Computed values

Calculations on YRu2RhB in P4/mmm with r²SCAN yield a bare plasma frequency ω<sub>pl</sub> of 4.68 eV, a square root of the mean-square Fermi velocity of 4.69 ×10⁵ m/s, a resistivity–mean free path product (ρλ) of 11.3 ×10⁻¹⁶ Ω m², a lowest plasma frequency ω<sub>p</sub> of 3.99 eV, a ħω_p (max) of 4.99 eV and a ρ × λ (best axis) of 9.71 ×10⁻¹⁶ Ω m². Calculations on WMoO4 in Cmmm with r2SCAN+U shifted to the HSE06 gap yield a refractive index at 589 nm for light polarized along a of 3.15, a n (E ∥ b, λ = 589 nm) of 2.59 and an index of refraction along c at a wavelength of 589 nm of 2.87. Calculations on Mo<sub>2</sub>CrSi in Ama2 with r²SCAN yield an average spin moment m<sub>s</sub> per Cr site including the moments it induces of 0.87 μB. Calculations on TlNi<sub>3</sub>O<sub>6</sub> in C2/m with HSE yield a theoretical E<sub>gap</sub> of 1.72 eV.